{"formula": "Cd3In2GaP3Se3", "sg": "Cm, #8", "xc": "HSE06", "d_min(Cd–first shell) [angstrom]": 2.541, "longest center-to-vertex distance in the Cd coordination polyhedron [angstrom]": 2.668}